r2SCAN gives Ag1 Mg2 Pd5 (#139) an ε1 at 633 nm of -4.3 and an ε2 at 633 nm of 19.
r²SCAN+rVV10 predicts that Hf1 Se4 Sn1 (#12) has an interband imaginary permittivity ε″ at 0.5 eV of 0.31, an interband imaginary permittivity ε″ at 0.75 eV of 0.79, an interband imaginary permittivity ε″ at 1 eV of 4.3, an interband imaginary permittivity ε″ at 1.25 eV of 3.7, an interband imaginary permittivity ε″ at 1.5 eV of 3.6 and an interband imaginary permittivity ε″ at 2 eV of 8.6.
r²SCAN+rVV10 gives H1 S2 V1 (#11) (remark: elastically unstable) a stiffness matrix element C46 of 2.2 GPa.
r2SCAN gives Cu2 Mg3 Pd1 (#164) a plasma energy of 7.76 eV, a root mean square (RMS) electron velocity on the Fermi surface of 10.7 ×10⁵ m/s, an interconnect figure of merit ρλ of 8.93 ×10⁻¹⁶ Ω m², a lowest free-carrier plasma energy of 7.54 eV, a maximum plasma frequency of 7.87 eV and a resistivity scaling figure of merit ρλ for the best axis of 8.69 ×10⁻¹⁶ Ω m².